Calculations on the (0 0 1) CoNi surface in C2/m, no. 12 (7.5 Å thick) with DFT (r2SCAN) yield a work function Φ of 4.81 eV.

With DFT (PBEsol), we obtain for a slab model of the (101̄0) surface of Ca₂MgIn₆ (about 11 Å thick, orientation given in the ordered crystal's axes, with thallium in place of the outermost indium) a work function Φ of 3.49 eV.

Calculations on a 2D sheet of NbS₂ (niobium(IV) sulfide) in R3m, no. 160 (2-layer) with HISS yield a work function Φ of 5.54 eV.

With DFT (PBEsol), we obtain for the (010) surface of BaMg5Pt2 in Immm (8.2 Å film) a work function Φ of 3.25 eV.